We ran optB86b-vdW on substitutional indium on the tin site in SnGeS2Se2 in P2_1/m (1 out of 4) (remark: doubtful: the moment doesn't fit the electron count, so bands are partly filled on this k-mesh) and found that its net spin moment of the cell is 0.778 μB and its largest spin moment on one atom is 0.151 μB.
When substitutional phosphorus on the sulfur site (next to 1 Ag, 1 Ge and 2 Rh) in AgRhGeS4 in Imma (1 out of 16) is calculated with HSE06 (remark: doubtful), the net spin moment of the cell is 0.500 μB and the largest spin moment on one atom is 0.101 μB.
We ran PBEsol+D3 on a neutral vacancy on the arsenic sublattice (site 1 of 3) in Al6PAs5 in P-4m2 (48-site supercell) (remark: doubtful) and found that its net spin moment of the cell is 1 μB.
We ran r2SCAN on Se substituting for Ga in wurtzite GaN in P63mc (1 in 18) and found that its net spin moment of the cell is 1 μB and its largest spin moment on one atom is 0.383 μB.
When a neutral vacancy on the cadmium sublattice in Mg3Cd2ZnTe6 in P-4m2 (48-site supercell) is calculated with PBEsol (remark: doubtful), the net spin moment of the cell is 0.213 μB and the largest spin moment on one atom is 0.058 μB.
We ran PBEsol on substitutional sodium on the strontium site (10-fold site) in Sr3TiO5 in I4/mcm (1 out of 12) and found that its net spin moment of the cell is 1 μB and its largest spin moment on one atom is 0.231 μB.
When a neutral vacancy on the magnesium sublattice (site 2 of 2) in Mg2PbMnO6 in R3 (40-site supercell) is calculated with r2SCAN, the net spin moment of the cell is 10 μB and the largest spin moment on one atom is 2.576 μB.
When substitutional rhenium on the magnesium site in chalcopyrite MgSiP2 in I-42d (10% Re-doped) is calculated with r2SCAN, the net spin moment of the cell is 1 μB and the largest spin moment on one atom is 0.371 μB.
We ran r2SCAN0 on a neutral Au vacancy in CsRbAuP in Amm2 (32-atom cell) and found that its net spin moment of the cell is 1 μB and its largest spin moment on one atom is 0.271 μB.
We ran PBEsol on substitutional vanadium on the sulfur site in BaMgS2O8 in R-3 (25% V-doped) and found that its net spin moment of the cell is 1 μB and its largest spin moment on one atom is 0.261 μB.
We ran r2SCAN on substitutional arsenic on the selenium site (site 2 of 3) in Cd5ZnSe5Te in P3 (1 out of 15) (remark: doubtful: the moment doesn't fit the electron count, so bands are partly filled on this k-mesh) and found that its net spin moment of the cell is 0.754 μB and its largest spin moment on one atom is 0.183 μB.
We ran PBEsol on substitutional molybdenum on the hafnium site in Hf2Zr3CrN6 in P-3m1 (1 out of 6) (remark: doubtful) and found that its net spin moment of the cell is 5.724 μB.